DFT results

When RbCdCl3 (Pnma) (carriers: electrons) is calculated with full matrix elements in PBEsol, on HSE06's bands, the electron mobility from full matrix elements is 36 cm²/(V s).
When In2GaN3 (Cmc21) (carriers: electrons) is calculated with full matrix elements in PBEsol, on HSE06's bands, the electron mobility from full matrix elements is 3600 cm²/(V s).